Simulation summary

| Compound | Space group | Case | Theory | Resistivity at 300 K [μΩ cm] |
|---|---|---|---|---|
| Sc2CS | R-3m | on the lattice of Sc2NS | PBEsol | 24 |
| tetragonal Ca₂PtAu | P4/mmm, tetragonal | - | PBEsol | 11 |
| monoclinic Ag₃Al₅ | P2/m, monoclinic | - | PBEsol | 8 |
| SrCoSi6 | P4/mmm | - | PBEsol | 28 |